Computed values

| crystal | symmetry | system | functional | remark | result |
|---|---|---|---|---|---|
| cubic CuSnBi | F-43m | $\mathrm{Al_{Sn}}$ defect, site fraction 1/8 | GGA-PBEsol | doubtful | substitution energy 0.03 eV |
| Hf$_{2}$IrCo$_{2}$ | - | (100) film, thickness: approx. 10 Å, indexing: ordered cell, substitution: Ru for outermost Co | GGA-PBEsol | - | density of states within about 0.2 eV of the Fermi energy 0.965 states/eV per atom |
| tetragonal Cs$_{2}$IrClBr$_{5}$ | I4mm | (1 0 0) surface, 11.0 Å thick layer | BEEF-vdW | - | density of states within about 0.2 eV of the Fermi energy 0.830 states/eV per atom; spin polarization around the Fermi energy -86.55 %; maximum spin magnetic moment on a single atom 0.637 Bohr magnetons |
| HfZrFe4 | F-43m | - | GGA-PBEsol | - | length of lattice vector a 6.920 angstrom |
| trigonal ordered Cd$_{0.5}$Hg$_{0.5}$S | P3m1 | $\mathrm{Cl_{S}}$ defect (next to 4 Cd), site fraction 1/16 | r2SCAN+D3(BJ)-ATM | - | substitution energy 0.31 eV |
| orthorhombic Ca$_{2}$IrPd$_{3}$Ga$_{4}$ | C222 | $\mathrm{Sn_{Ga}}$ defect (site 1 of 3), site fraction 1/12 | MACE-MPA-0 (machine-learned potential) | - | substitution energy 0.24 eV |
| trigonal Mo$_{3}$SnS$_{6}$Se$_{2}$ | P3m1 | - | rVV10 | - | density of states within about 0.4 eV of the Fermi energy 0.091 states/eV per atom |
| orthorhombic Sc$_{2}$Zn$_{3}$In$_{3}$ | Pmmm | - | MS-PBEl | doubtful: it includes the strain energy of another functional's geometry | heat of formation -0.35 eV/atom |